DFT results

| crystal | symmetry | functional | calculated band gap [eV] |
|---|---|---|---|
| Bi7RuO32N8 | P2, no. 3 | r2SCAN+rVV10 | 1.34 |